Calculated properties

tetragonal CuRh5Sc2B2 (P4/mbm, no. 127), gallium substitutional on boron (Ga_{B}), 1 of 8 replaced | rev-vdW-DF2 | DOS near E_F (about ±0.4 eV) 0.508 states/eV per atom
Mo2VO6 (P42/mnm), neutral Mo-on-V antisite, 36-atom cell | GAM | DOS near E_F (about ±0.4 eV) 0.471 states/eV per atom | spin polarization near the Fermi level 17.88 % | total magnetization of the cell 6.195 μB | maximum site-projected spin moment 1.490 μB